Within r²SCAN, K$_2$NaZnH$_5$ [I4/mcm] is found to have an effective mass of electrons of 0.54 m₀.
Ba$_3$(BO$_3$)$_2$ [C2/m] was studied in r²SCAN, where its effective mass of electrons equals 0.67 m₀.
Ba$_3$SrBe$_2$O$_6$ [P$\bar{3}$m1] was studied in r²SCAN, where its effective mass of electrons equals 0.50 m₀.
Ca$_4$Ti$_3$SnSi$_4$O$_{20}$ [P$\bar{1}$] was studied in r²SCAN, where its effective mass of electrons equals 6.60 m₀.
KCuSeBr$_6$ [C2] was studied in r2SCAN+rVV10, where its effective mass of electrons equals 2.30 m₀.
HoPSe$_4$ [P$\bar{1}$] was studied in r2SCAN+rVV10, where its effective mass of electrons equals 0.74 m₀.
Within r²SCAN, Ag2SeO3 [P21/c] is found to have an effective mass of electrons of 0.96 m₀.
Within r2SCAN+rVV10, Ag$_8$GeTe$_6$ [Pmn2$_1$] is found to have an effective mass of electrons of 0.34 m₀.
CdMnSe$_2$ [P3m1] was studied in r2SCAN+rVV10, where its effective mass of electrons equals 0.21 m₀.
Within r²SCAN, SrSnGeO$_5$ [C2/c] is found to have an effective mass of electrons of 0.36 m₀.
Within r2SCAN+U+rVV10, Tl$_2$PbMnBr$_6$ [R$\bar{3}$] is found to have an effective mass of electrons of 0.73 m₀.
Cs$_2$AgCrCl$_6$ [Fm$\bar{3}$m] was studied in r2SCAN+U+rVV10, where its effective mass of electrons equals 0.89 m₀.
Within r²SCAN, BaMn$_2$FeH$_8$ [P$\bar{3}$] is found to have an effective mass of electrons of 1.10 m₀.
Within r²SCAN, MgZn(SO$_4$)$_2$ [P2$_1$/c] is found to have an effective mass of electrons of 0.56 m₀.
Within r²SCAN, Ca7NbSi2N9 [P21/m] is found to have an effective mass of electrons of 0.75 m₀.
K$_6$O$_2$IBr [P4/mmm] was studied in r2SCAN+rVV10, where its effective mass of electrons equals 0.38 m₀.
Mg$_5$VO$_6$ [C2/m] was studied in r2SCAN+U, where its effective mass of electrons equals 0.38 m₀.
YCuSe$_2$ [P2$_1$/c] was studied in r²SCAN, where its effective mass of electrons equals 0.36 m₀.
Within r2SCAN+rVV10, TiSnO$_3$ [I4/m] is found to have an effective mass of electrons of 1.20 m₀.
Hg$_3$AsSe$_4$I [P6$_3$mc] was studied in r2SCAN+rVV10, where its effective mass of electrons equals 0.25 m₀.
F₁₂K₂RbRh₃ [R3̄m] was studied in r²SCAN, where its effective mass of electrons equals 6.30 m₀.
Within r2SCAN+rVV10, KLaSiS4 [P21] is found to have an effective mass of electrons of 1.60 m₀.
Within r2SCAN+rVV10, Rb$_3$ErTm$_2$Te$_6$ [C2/m] is found to have an effective mass of electrons of 0.47 m₀.
Within r2SCAN+rVV10, CsLuSe$_2$ [R$\bar{3}$m] is found to have an effective mass of electrons of 0.44 m₀.
Within r2SCAN+rVV10, Na2CeUTe4 [P2/m] is found to have an effective mass of electrons of 3.50 m₀.
Within r2SCAN+rVV10, NaZn2AlTe4 [I-42m] is found to have an effective mass of electrons of 0.17 m₀.
Within r2SCAN+rVV10, C$_6$H$_6$CrN$_4$S$_2$ [P2$_1$2$_1$2$_1$] is found to have an effective mass of electrons of 1.90 m₀.
Within r²SCAN, Li3Nd2YSe6 [C2/m] is found to have an effective mass of electrons of 0.45 m₀.
Within r²SCAN, CaIn$_2$F$_8$ [C2/m] is found to have an effective mass of electrons of 0.49 m₀.
Within r2SCAN+U, MgV$_2$O$_4$ [P1] is found to have an effective mass of electrons of 8.90 m₀.
CsRb$_2$PdCl$_5$ [P4/mbm] was studied in r2SCAN+rVV10, where its effective mass of electrons equals 7.30 m₀.
Within r²SCAN, Cs$_2$K$_4$Mg$_2$O$_5$ [C2/m] is found to have an effective mass of electrons of 0.45 m₀.